MnBeZn2O4 (I-42m), -0.8% uniaxial strain along [110] by CAM-B3LYP => volume 10.6 Å³ per atom
orthorhombic BaAgZn₂Ga (Imm2), at 1 GPa by r2SCAN => volume 22.2 Å³ per atom
rhombohedral LiLaO₂ (R3̄m) by PET-MAD-S 1.6 (machine-learned potential) => lowest optical phonon at the zone centre (negative if imaginary) 166.7 cm⁻¹
cubic LaCu₄In (F4̄3m) by r2SCAN => volume 16.6 Å³ per atom